compound	space group	system	functional	work function [eV]
LaIrO4 (lanthanum iridium oxide)	P2_1/c, #14	(100) slab	r2SCAN meta-GGA	5.60
Mn5Pd10In4Sb	R-3m	(01-12) surface	r2SCAN meta-GGA	4.03
MgZr6N (magnesium zirconium nitride)	P-1, #2	(12-1) slab	r2SCAN meta-GGA	3.90
Tl2O3	R-3c	(0001) surface	r2SCAN meta-GGA	6.37
L10 CoPt	P4/mmm, #123	(101) slab	r2SCAN meta-GGA	5.06
LiPdSb (lithium palladium antimonide)	P6_3/mmc, #194	(11-24) slab	DFT (PBEsol)	4.17
intermetallic Zr2ZnGa2	P4/mbm, #127	(100) slab	r2SCAN meta-GGA	4.20
Pd6Te	R-3m	(11-20) surface	r2SCAN meta-GGA	4.90
intermetallic Fe3Ir	Fm-3m, #225	(311) slab	r2SCAN meta-GGA	4.13
intermetallic MoZn5	Immm, #71	(103) slab	r2SCAN meta-GGA	4.46
Lu2ScNi9	R3m	(11-20) surface	r2SCAN meta-GGA	4.03
intermetallic ZrNbTc2	Fm-3m, #225	(110) slab	r2SCAN meta-GGA	4.29
ordered TiGe0.5Si0.5	P2_1/m, #11	(012) slab	r2SCAN meta-GGA	4.39
intermetallic Hf2NbMn8Al	P3m1, #156	(11-20) slab	r2SCAN meta-GGA	3.90
CsCl-type TiRe	-	(221) slab	r2SCAN meta-GGA	4.21
Sc5As4S	Immm	(010) surface	r2SCAN meta-GGA	3.74